Simulation summary

| Crystal | Symmetry | Case | Functional | Remark | Result |
|---|---|---|---|---|---|
| bixbyite In2O3 | Ia-3, No. 206 | Zn_In, In site with O coordination number 6 and average bond distance 2.19 Å, supercell moment 2 μB for charge +1, 1 μB for charge 0 | DD-r2SCAN | the same atoms are lower as another defect; such values missed their lab check | vertical emission energy for recombination of a conduction band electron with the defect in charge state +1 1.19 eV; optical ionization energy (vertical) for electron detrapping from charge 0 3.33 eV |
| In-Ga-Zn oxide (amorphous, 1:2:1 metal atomic ratio) | - | In atom (bonded to 6 O; to 7 O without the defect; 3.67 Å from the defect) at interstitial H (charge -1; as H on metal; nearest metals Ga at 1.6 Å, Zn at 2.6 Å, Ga at 2.8 Å, Zn at 2.9 Å and In at 3.0 Å) | LAK on r2SCAN geometries | such values missed their lab check, which had only other elements; a learned potential made the glass; usually not the lowest form at this charge; includes a lasting rearrangement of the glass; the sign means little, as η is near 1 | ¹¹⁵In quadrupolar coupling constant C_Q 207 MHz |
| wurtzite AlN | P63mc | C on N's site next to a vacancy of N, charge +1, Cs symmetry, local vibrational mode: the only one, mainly a stretch of Al-C | r2SCAN | may lie within the host's longitudinal optical band | harmonic vibrational wavenumber 920 cm-1 |
| Ag_1 on Hf(0001) | - | - | RPBE | the same calculation in r2SCAN+rVV10 missed its lab check on metal adatoms; the slab's magnetism may be an artefact | adatom adsorption energy, E_ads = E(slab+atom) − E(slab) − E(atom) -2.584 eV |
| Zn-substituted BAs (F-43m, B-site dopant fraction 6.25%, dopant concentration 2.3×10²¹ cm⁻³) | - | periodically repeated neutral dopants, lattice constants fixed at the undoped r2SCAN values | r2SCAN | the same calculation in HSE06 missed its lab check | SOC-induced change in optical effective mass (undoped host, rigid bands, same hole concentration) 6 % |
| Cu2O | Pn-3m | Cl on O's site next to interstitial H, charge -2, C1 symmetry, local vibrational mode: the 2nd highest of 3, mainly a stretch of Cu-H | r2SCAN | the structure may be metastable in r2SCAN | change in harmonic wavenumber upon deuteration at the defect's H site -329.3 cm-1; ν(H)/ν(D) (harmonic, H → D at the defect) 1.398 |
| fluorinated bixbyite Y2O3(111) at a bridging F coverage of 3.1 nm⁻² | - | O atom (in C5H7O2; bonded to C, and to Y of the surface) of reacted acetylacetone (enol) (split into C5H7O2 (on Y) and H (on O)), adsorbed at a surface density of 0.52 × 10¹⁴ per cm² | HSE06 ΔSCF on r2SCAN+rVV10 geometries | its lab check passed, but had no case like this; other products may be lower | EB(O 1s) (adsorbate-free surface E_vac = 0, calibrated to one experimental line) 536.22 eV; O 1s chemical shift referenced to the substrate's own O 1s line 2.30 eV |
| W(110) surface, no adsorbates or surface termination groups | - | reaction WCl5 → WCl4* + Cl* (dissociative adsorption), in-plane supercell area 1.13 nm² | transition-state theory on rev-vdW-DF2//r2SCAN+rVV10 | r2SCAN+rVV10 missed its lab check on barriers; a barrierless path may exist; a lower path may exist | log10 of the surface reaction rate constant in s⁻¹, starting from the adsorbed state, at 100 °C 7.6; log10 of the surface reaction rate constant in s⁻¹, starting from the adsorbed state, at 200 °C 8.6; log10 of the surface reaction rate constant in s⁻¹, starting from the adsorbed state, at 300 °C 9.3; log10 of the surface reaction rate constant in s⁻¹, starting from the adsorbed state, at 400 °C 9.8 |
| α-cristobalite SiO2(101) with 4.9 single silanols per nm² | - | reaction O-SiMe2Cl* + NH3 → O-SiMe2(NH2)* + HCl (co-reactant's ligand exchange; following O-H* + SiMe2Cl2 → O-SiMe2Cl* + HCl; the grafted Si is bonded to one O of the surface), 1.63 nm² cell | HSE06-D3(BJ)//r2SCAN+rVV10 with a ωB97M-V cluster correction | r2SCAN+rVV10 missed its lab check on barriers; a higher saddle may lie on the way | barrier height ΔE‡ referenced to the adsorbed reactant state 0.86 eV; TS energy relative to isolated reactants 0.18 eV; backward barrier from an intermediate 0.64 eV; overall energy barrier including desorption (largest rise from any state to a subsequent one) 1.07 eV |
| β-Si3N4(0001) with 6.0 NH2/nm² and 6.0 NH/nm² | - | band of the N-H stretch of NH bonded to Hf and Si (one mode per cell) at the reacting site after the step N-H* + N-HfCl3* → (N)2HfCl2* + HCl (earlier: HfCl4 binds at N-H and loses Cl as HCl), 1.5 nm² per periodic cell | PBEsol | not checked against measurements; another conformer than in r2SCAN+rVV10; the product may have lower forms | IR band intensity per simulation cell (electric field along the surface normal) 1.0 km/mol |
| amorphous In-Zn oxide (In:Zn = 2:1) | - | O atom (neighbours In at 2.11 Å (which has 5 O), In at 2.16 Å (5 O), In at 2.19 Å (6 O), In at 2.31 Å (6 O); 2.42 Å from the defect) at an O vacancy (charge 0; the missing O was bonded to 4 In; nearest metals In at 2.0 Å, In at 2.0 Å, In at 2.5 Å, In at 2.6 Å and In at 3.3 Å) | HSE06 on r2SCAN geometries | such values missed their lab check; a learned potential made the glass; it may ionize in a larger cell; includes a lasting rearrangement of the glass; the sign means little, as η is near 1 | ¹⁷O NMR quadrupolar coupling parameter C_Q -2.61 MHz; ηQ 0.87 |
| monoclinic ZrO2 | P21/c | Nb on Zr's site next to interstitial F, charge +1, spin 1/2, about C1 symmetry, nucleus: Zr with 7 O at 2.05 to 2.28 Å, 3.03 Å from the atom with the most spin | DD-PBE0 on HSE06 geometries | a lower, rearranged state exists | quadrupolar coupling constant of ⁹¹Zr -21.5 MHz; integrated spin magnetization in the atom's Voronoi volume -0.006 electrons |
| the aqueous cleavage of the Si-C bond of SiF3-CH2NH2 (a cluster model of a low-k film, as made or after a plasma) by HF | - | 3 further explicit waters, etchant at 1 mol/L, associative path | ωB97M-V/SMD//B3LYP-D4 | this method missed its lab check | gas-phase electronic energy term in the Gibbs free energy barrier ΔG‡ at 25 °C 167.8 kJ/mol; ΔΔG‡_solv (continuum model, 25 °C) -46.1 kJ/mol; ΔZPE term of the free-energy barrier ΔG‡ at 25 °C -8.6 kJ/mol; thermal enthalpy component of the free energy barrier at 25 °C -3.7 kJ/mol; entropy term (-TΔS) of the free energy barrier at 25 °C 8.4 kJ/mol |
| one carbon atom introduced into the amorphous Ta4N5 structure | - | one cell, lowest-energy site, 5 × Ta at 2.11, 2.19, 2.19, 2.27, 2.27 Å, zero-point energy not included | r2SCAN | not checked against measurements; a most stable site has a host atom moved to another place, and a lower one may have been missed; a learned potential made the glass | solution energy at the most stable site per atom, relative to diamond -0.58 eV |
| wurtzite GaN | P63mc, No. 186 | S_N-Ca_Ga associate, charge +1, spin 1/2, about Cs symmetry, nucleus: Ga with 4 N at 1.93 to 1.95 Å, 4.64 Å from the atom with the most spin, mean of 2 alike | r2SCAN on HSE06 geometries | the isotropic part lacks core polarization; in a test radical the isotropic part was over 25% off the all-electron value | A_iso(⁶⁹Ga) -10.8 MHz; axial hyperfine coupling constant b of ⁶⁹Ga (with A∥ = a + 2b) 3.27 MHz |
| In-Ga-Zn oxide (amorphous, 2:1:1 metal atomic ratio) | - | O atom (bonded to 3 In and 1 Zn; 3.48 Å from the defect) at an O vacancy with one H 2.1 Å away (charge -1; as H on metal; the missing O was bonded to 2 In and 1 Ga; the metals nearest to the vacant site are Ga at 1.5 Å, In at 1.7 Å, In at 2.3 Å, Ga at 3.8 Å and In at 3.9 Å) | HSE06 on r2SCAN geometries | such values missed their lab check; a learned potential made the glass; metals trap two of the electrons, and in HSE06 such forms are almost never as stable as charge +1 | ¹⁷O NMR quadrupolar coupling parameter C_Q -2.24 MHz |
| Si–O cleavage reaction Si(CH3)(OH)2–OSi(OH)3 + OH⁻ + N(CH3)4⁺ in water (cluster model of low-κ OSG) | - | with 3 extra water molecules treated explicitly, 1 mol L⁻¹ preassembled etchant, via an associative pathway | ωB97M-V/C-PCM//B3LYP-D4 | this method missed its lab check; the change with temperature is unreliable | log10(k_Eyring/s⁻¹) per bond at 80 °C with 1 mol/L pre-associated etchant 2.8 |
| gas-phase ligand exchange between Ti(CH3)Cl3 and SiH2I2 to form Ti(CH3)Cl2I and SiH2ClI | - | - | PBE0-D3(BJ)//ωB97X-D3(BJ) | not checked against measurements | activation enthalpy at 298 K relative to the separated reactants on the singlet surface 82.6 kJ/mol |
| Ga2O3 with an amorphous structure | - | O atom (bonded to 3 Ga at 1.85 to 2.01 Å), pristine, quenched model 8 | r2SCAN with semicore states | such values missed their lab check; a learned potential made the glass | ¹⁷O NMR quadrupolar coupling parameter C_Q 5.68 MHz |
| wurtzite ZnO with Y on 8.33% of the cation sites and compensating vacancies on 4.17% of the cation sites | - | stress-free, one quasi-random Zn42Y4O48 cell, lowest unconstrained path found for polarization reversal in 48 formula units | PBEsol | not checked against measurements | ferroelectric switching energy barrier 52.2 meV per formula unit |
| RhCl(CO)2* dissociation into RhCl(CO)* and CO* on Rh(211) with 7.5 preadsorbed CH3 per nm² | - | slab cell with a surface area of 1.07 nm² | harmonic transition-state theory on r2SCAN+rVV10//rev-vdW-DF2 | the same calculation in rev-vdW-DF2 missed its lab check on clean surfaces' barriers; the layer rearranges into a higher form than its reference, and a lower one may exist; the slab's lower magnetic state isn't used; may be too fast, as any rise to the separated fragments isn't counted | log10 of the forward rate constant in s⁻¹ at 200 °C 8.2; log10 of the forward rate constant in s⁻¹ at 300 °C 9.1; log10 of the forward rate constant in s⁻¹ at 400 °C 9.7; log10 of the unblocked reaction probability per gas-surface encounter at 300 °C (no blocking by the layer) 0.0 |
| oxidation of the Ge-Ge bond in the Ge(GeH3)2(OH)-GeH3 cluster (a model for germanium) by H2O2 in the presence of F⁻ in aqueous medium | - | 3 extra waters included explicitly, relative to the preassociated etchant at 1 M, multistep oxidation path | ωB97M-V/SMD//B3LYP-D4 | this method missed its lab check | electronic complexation energy (reactant complex minus separated reactants) -48.8 kJ/mol; electronic energy of TS1 (Ge–O bond formation and 2 H transfers) relative to the separated reactants 24.0 kJ/mol; Eel(adduct intermediate) − Eel(separated reactants) 17.9 kJ/mol; second-TS electronic energy referenced to the separated reactants, Ge-O forms, Ge-Ge breaks, O-O breaks and H transfer 85.5 kJ/mol; product complex (PC) electronic energy relative to infinitely separated reactants -409.4 kJ/mol |
| h-BN | P63/mmc | O on N's site next to Si on B's site, at the measured lattice, charge -2, C1 symmetry | r2SCAN | - | defect bond length d_O-B (shortest) 1.347 Å; total magnetic moment (spin contribution) 0 μB |
| reaction Ni(dmap)2* → Ni(CH3N(CH3)CH2C(CH3)O)(dmap)* + H* on Al/Ni-terminated NiAl(110) precovered with 1.2 dmap per nm² | - | 1.64 nm² cell, dmap: 1-dimethylamino-2-propoxide | harmonic transition-state theory on optB88-vdW//rev-vdW-DF2 | the same calculation in rev-vdW-DF2 missed its lab check on clean surfaces' barriers; the layer has a lower arrangement that the search missed; the search may have missed a lower arrangement of the layer; may be too fast, as any rise to the separated fragments isn't counted | log10 of the forward rate constant in s⁻¹ at 200 °C 0.1; log10 of the forward rate constant in s⁻¹ at 300 °C 2.5; log10 of the forward rate constant in s⁻¹ at 400 °C 4.2 |
| Al3 Os2 | I4/mmm, No. 139 | isolated 1.88 nm thick (101) slab, [1-1-1] transport at 300 K, 31-atomic-layer slab with two Al-terminated surfaces, each cleaved 0.59 Å above the underlying Al layer | PBEsol + non-self-consistent spin-orbit coupling on rescaled r2SCAN geometries | not checked against measurements; functionals differ widely on its moments; run without spin, though it may be magnetic | ballistic conductance per unit width 4.59 G₀/nm; Sharvin conductance per unit area 0.189 ×10¹⁵ S/m²; conductance per unit cross section relative to bulk in the ballistic limit 0.656; σ/σ_bulk (same constant τ) 0.429 |
| gas-phase dissociative ionization e⁻ + InCl2(hfac) → InCl(hfac) + Cl⁺ + 2 e⁻ | - | hfac: hexafluoroacetylacetonato | B2GP-PLYP-D3(BJ)//ωB97X-D3(BJ) | not checked against measurements | thermochemical threshold at 0 K 16.70 eV |
| Ti2N | P42/mnm | Cr migration by the vacancy mechanism, on Ti's site, paired with a vacancy of Ti | RPBE on r2SCAN geometries | - | local magnetic moment on Cr in the transition state 1.41 μB |
| interstitially incorporated Rh in amorphous ZrO2 | - | charge state 0, averaged over the lowest-energy site in each cell | r2SCAN | not checked against measurements; a learned potential made the glass | incorporation energy with respect to bulk Rh 2.29 eV; solution energy relative to an isolated Rh atom -3.12 eV |
| Re(0001) surface, no adsorbates or surface termination groups | - | reaction AlMe3 → AlMe2* + Me* (dissociative adsorption), in-plane supercell area 1.05 nm² | r2SCAN+rVV10 | - | ZPE(TS) − ZPE(adsorbed state) 0.00 eV; difference in zero-point energy between the transition state and the separated reactants 0.02 eV; ZPE contribution to the adsorption energy of the precursor state before reaction 0.03 eV; difference in zero-point energy between the product and the separated reactants (product minus reactants) -0.01 eV |
| the reaction CHCHC* → CHC* + CH* on Al/Cu-terminated η2-CuAl(001) (axes b < c < a) | - | - | harmonic transition-state theory on RPBE//rev-vdW-DF2 | the surface itself rearranges; a much lower path may exist | log10 of the forward rate constant in s⁻¹ at 200 °C -4.5; log10 of the forward rate constant in s⁻¹ at 300 °C -1.4; log10 of the forward rate constant in s⁻¹ at 400 °C 0.7; log10 of the reverse rate constant in s⁻¹ at 300 °C, per site at unit coverages 0.4 |
| amorphous In-Zn oxide (In:Zn = 1:2) | - | Zn atom (with a share of the trapped electrons; neighbours O at 1.90, 1.94 and 1.99 Å; nearest metal In at 2.54 Å; 2.31 Å from the defect) at interstitial H (charge -1; as a hydroxyl; nearest metals Zn at 2.3 Å, Zn at 2.5 Å, In at 2.6 Å, In at 2.6 Å and In at 2.8 Å) | r2SCAN ΔSCF | not checked against measurements; a learned potential made the glass; it may ionize in a larger cell; metals trap two of the electrons, and in HSE06 such forms are almost never as stable as charge +1; includes a lasting rearrangement of the glass; without the cell's charged background, about 0.2 eV higher per unit of positive charge | Zn 2p BE shift vs. mean Zn BE of the defect-free film -0.44 eV |
| [WOCl2(OH)3]²⁻ in aqueous solution | - | six-coordinate octahedral, total spin 1/2 | ωB97M-V/SMD//B3LYP-D4 with no outer waters | - | intrinsic atomic orbital (IAO) charge of the W atom 1.75 e; mean IAO partial charge on the Cl ligands -0.68 e; ⟨q_IAO⟩ of the OH ligands -0.54 e; oxo ligand charge (IAO) -0.79 e; most positive IAO partial charge among the hydrogen atoms 0.383 e; W spin population 0.98 |